DFT results

- NdSBr [P21/c]: hybrid DFT (HSE06) (remark: 4f levels left out) calculated minimum direct band gap 3.55 eV